Computed values

silicon vacancy close to the Si(111)/SiO2 interface, d = 0.7 Å into Si from interface 2, site coordinated by 1 O and 3 Si atoms
functional: TASK
remark: one site in one model; one charge is only metastable; not converged with the cell's size; the same calculation in HSE06 missed its lab check
trap energy E_T − E_V for the +1/0 transition, referenced to the Si valence band: -0.33 eV

near-interface N vacancy complexed with 2 H atoms at Si3N4/Si(001), in the amorphous Si3N4, 0.3 Å away from interface 1
functional: DFT-r2SCAN
remark: one site in one model; one charge is only metastable; the passivant doesn't stay bonded at the defect; the same calculation in HSE06 missed its lab check
trap energy E_T − E_V for the +2/+1 transition, referenced to the Si valence band: -1.32 eV

interstitial H near the interface of Si4O5N2 on Si(001), 4.3 Å into the amorphous Si4O5N2 from interface 1, bonded to 1 N at charge +1, bonded to 1 Si at charge -1
functional: TASK
remark: one site in one model; one charge is only metastable; its depth differs with its charge; the same calculation in HSE06 missed its lab check
trap energy E_T − E_V for the +1/0 transition, referenced to the Si valence band: 1.27 eV

interstitial O near the interface of HfO2/SiO2 on Si(110), 1.1 Å into the amorphous SiO2 from interface 1, the upper (110) face of Si against SiO2, bonded to 2 Si at charge 0, bonded to 2 Si at charge -2
functional: HISS
remark: one site in one model; one charge is only metastable; its rebonding leaves an atom further out short of a bond; the defect moves or rebonds away from this site; the same calculation in HSE06 missed its lab check
trap energy E_T − E_V for the 0/-1 transition, referenced to the Si valence band: 5.25 eV
trap energy E_T − E_V for the 0/-2 transition, referenced to the Si valence band: 3.06 eV